RuCu2Be3 (P-3m1) by r²SCAN -> calculated band-gap energy 0.00 eV